[DFT-PBEsol] rhombohedral CsAu2RhCl6 in R-3, rhombohedral: calculated band gap Eg = 1.25 eV
[DFT-HSE06] orthorhombic Li2GeSe3 in Imm2, orthorhombic, -1% isotropic strain within the (001) plane: calculated band gap Eg = 1.54 eV
[DFT (LDA)] trigonal HfCo2ZnGe2 in P-3m1, trigonal: calculated band gap Eg = 0.00 eV
[DD-r2SCANH] tetragonal Na2RbPS4 in I-42m, tetragonal: calculated band gap Eg = 5.04 eV
[DFT-HSE06] tetragonal SrPd2SiP in I4mm, tetragonal: calculated band gap Eg = 0.00 eV
[DFT-HSE06] orthorhombic Mg2SiTe2Se2 in Fmm2, orthorhombic: calculated band gap Eg = 2.91 eV
[DFT-HSE06] ScInZr2N4 in Cmmm: calculated band gap Eg = 0.00 eV
[HISS] rhombohedral B6C in R-3m, rhombohedral (remark: doubtful): calculated band gap Eg = 0.53 eV
[r2SCAN+rVV10] cubic PdAu3N in Pm-3m, cubic: calculated band gap Eg = 0.00 eV
[B3PW91] GaAl3P2Sb2 in R3m, +2.4% shear strain between [11-20] and [1-100]: calculated band gap Eg = 0.80 eV
[DFT-PBEsol] C11b Ti2Pd, -3% isotropic strain within the (100) plane: calculated band gap Eg = 0.00 eV
[DFT-HSE06] monoclinic Rb2KTlI4 in P2/m, monoclinic, +2.4% [100] uniaxial strain, lateral dimensions fixed: calculated band gap Eg = 4.29 eV
[HISS] orthorhombic InGa4As2Sb3 in Imm2, orthorhombic, -1% isotropic strain within the (001) plane: calculated band gap Eg = 0.87 eV
[rev-vdW-DF2] orthorhombic TiZrB2 in Amm2, orthorhombic, keeping the TiTaB2 lattice: calculated band gap Eg = 0.00 eV
[DFT-r2SCAN] NiAs-type PtSn in P63/mmc, +1.6% biaxial strain in the (11-20) plane: calculated band gap Eg = 0.00 eV; vs measured: unstrained PtSn (B8_1, P63/mmc): band gap = 0 eV (a metal, no gap)
[HISS] CdHgZn2Te4 in R3m: calculated band gap Eg = 1.38 eV
[BLYP] Rb2PdOSe in Imm2, +1.8% shear strain between [010] and [001]: calculated band gap Eg = 0.79 eV
[DD-RSH-CAM] monoclinic KRbAg2ZrTe4 in P2, monoclinic: calculated band gap Eg = 2.49 eV
[DFT (LDA)] trigonal W2Se3Te in P3m1, trigonal, +3% isotropic strain within the (0001) plane: calculated band gap Eg = 0.40 eV
[optB88-vdW] orthorhombic IrAl5 in Pmmm, orthorhombic, +1.6% isotropic strain within the (010) plane: calculated band gap Eg = 0.00 eV
[DFT-HSE06] hexagonal Hf2ZnN in P6_3/mmc, hexagonal, at 1.5 GPa: calculated band gap Eg = 0.00 eV
[DFT-HSE06] monoclinic Cd3Zn3S2Te4 in Cm, monoclinic, +1% isotropic strain within the (001) plane: calculated band gap Eg = 1.05 eV
[DFT-PBEsol] HfSiO4 in I41md: calculated band gap Eg = 3.26 eV; vs measured: HfSiO4 (amorphous): band gap = 6.0 eV
[DFT-HSE06] tetragonal YTi2InC in P4/mmm, tetragonal, keeping the ScTi2InC lattice: calculated band gap Eg = 0.00 eV